With r2SCAN+rVV10, we obtain for one N2 molecule in porous carbon-doped oxide (SiCOH) with a methyl-to-silicon ratio of 2:3 (Si₂₇C₁₈O₄₅H₅₄ supercell) (single-cell bottleneck, center-to-nearest-atom distance 2.98 Å in the pristine glass, closest approach 2.96 Å between N and H, evaluated at the transition state) (remark: the glass is a bond-switching model; what the saddle joins is unconfirmed; a lower path may be missing; the top is approximate, as no saddle converged) a highest harmonic eigenfrequency of the guest with the glass immobilised of 2500 cm^-1, a 2nd highest harmonic frequency of the guest (host atoms fixed) of 50 cm^-1 and an ω_harm of the guest (3rd highest mode, fixed host) of 50 cm^-1.
With HSE06-D3(BJ)//r2SCAN+rVV10, we obtain for the etch step (*O)3Si(CH3) + HF(g) + H2O(g) → (*O)2SiF(CH3) + *OH + H2O(g) (HF breaking the Si-O back bond, with H2O as the proton's relay) on amorphous SiO2 with 4.1 Si-CH3 per nm² (at the Si that starts bonded to O at 1.61, O at 1.64, O at 1.66 and C at 1.84 Å, whose 1.66 Å bond breaks, 1.45 nm² cell) (remark: r2SCAN+rVV10 missed its lab check on barriers; may include the release of crowding strain; one patch of a glass that a learned potential made; one site of one small amorphous model) an Ea (from the adsorbed state) of 1.17 eV, a TS energy relative to isolated reactants of 0.09 eV and an energy barrier for the back reaction from the adsorbed product complex of 2.31 eV.
Calculations on a 5-atom Cu cluster on Mo(110), with half a layer of O in threefold hollows (2×1) (lowest flat-lying form) with r2SCAN+rVV10 yield a closest Cu···Cu contact within the cluster of 2.30 Å, a minimum distance to surface O atoms of 1.96 Å, a sum of the Bader charges of the cluster atoms of 0.69 e, a net spin magnetisation of the cluster by Hirshfeld partitioning of 0.0 Bohr magnetons and a metal–support adhesion energy of the whole cluster, with the free cluster held in its adsorbed shape (positive if bound) of 7.75 eV.
With optB86b-vdW on r2SCAN geometries, we obtain for Liᵢ migration in Si2 W1 (I4/mmm) (remark: not checked against measurements) an Em in the (001) plane of 2.16 eV and an upper-bound activation energy for migration in three dimensions of 3.02 eV.
With transition-state theory on ωB97M-V//r2SCAN+rVV10, we obtain for the reaction [C5H7O2]* + Hf(NMe2)4 → NMe2* + [C5H7O2]Hf(NMe2)3 (Hf(NMe2)4 = tetrakis(dimethylamido)hafnium) at a full inhibitor layer of acetylacetone (enol) (bound by Hacac + NH2* → C5H7O2* + NH3; 3.4 per nm²), less one molecule per cell, on amorphous Si3N4 with 4.3 NH2 and 4.3 NH per nm² (1.16 nm² cell, gas at 10 Pa) (remark: not checked against measurements; from a constrained structure, not a true saddle; its edge-sharing tetrahedra may be unusually reactive; one patch of a glass that a learned potential made; the final products' energy is unknown; the slab has a lower form; with estimated vibrations) a log10 of net reaction events per site per second at 150 °C, disregarding competing reactions of -40.9, a log10 of net reaction events per site per second at 250 °C, disregarding competing reactions of -34.4 and a log10 of net reaction events per site per second at 350 °C, disregarding competing reactions of -29.9.
Calculations on gaseous Rh(SiH3)(CO)2 (name: dicarbonyl(silyl)rhodium) with binary-encounter-Bethe (BEB) theory on Hartree-Fock orbitals with an ωB97M-V threshold (remark: not checked against measurements; Hartree-Fock's electronic state may differ from DFT's) yield a total cross section for ionization by electron impact at 70 eV of 14.8 Å², a total cross section for ionization by electron impact at 100 eV of 14.7 Å², a total cross section for ionization by electron impact at 200 eV of 12.1 Å², a total cross section for ionization by electron impact at 500 eV of 7.33 Å² and a total cross section for ionization by electron impact at 1000 eV of 4.50 Å².
With LAK on r2SCAN geometries, we obtain for an O atom (bonded to 1 Ga and 2 Zn; 3.48 Å from the defect) at an O vacancy holding one H (charge -1; as H on metal; the missing O was bonded to 1 Ga and 2 Zn; nearest metals Ga at 1.8 Å, Zn at 2.1 Å, In at 2.5 Å, Zn at 3.0 Å and Zn at 3.4 Å) in InGaZnO₄ in the amorphous state (remark: such values missed their lab check; a learned potential made the glass; metals trap two of the electrons, and in HSE06 such forms are almost never as stable as charge +1; includes a lasting rearrangement of the glass) a C_Q(¹⁷O) of 4.37 MHz.
With r²SCAN, we obtain for fluorine incorporated in place of oxygen in the amorphous Ga₂O₃ network (Ga–O bond distances of 1.86, 1.86 and 1.91 Å at this oxygen site before the defect is introduced) (remark: a learned potential made the glass; not checked against measurements; one site in one model) an incorporation energy of ½F₂ into the O vacancy (initial charge 0, final charge +1, Fermi energy at the CBM, negative if exothermic) of -4.01 eV and an incorporation energy of ½F₂ into the O vacancy (initial charge +2, final charge +1, Fermi energy at the CBM, negative if exothermic) of -6.28 eV.